DFT results

At the r2SCAN level, NbSi4GeC4 (space group Cm) shows an average of the 4 shortest interatomic distances from the Nb site of 2.176 Å.